Simulation summary

HSE06 run on orthorhombic LaGaO3 finished: calculated lowest direct bandgap = 5.51 eV; vs experiment: band gap 4.4 eV (orthorhombic perovskite)
r2SCAN+rVV10 run on Li2Ca2N (space group R-3m) finished: magnetization M = 0.00 Bohr magnetons per atom
PBE0 run on SrBrF5 (space group P2_1/m, #11) finished: formation enthalpy = -2.22 eV per atom
HSE06 run on SrGa2Si2As2 (space group R-3m) finished: calculated band gap Eg = 0.68 eV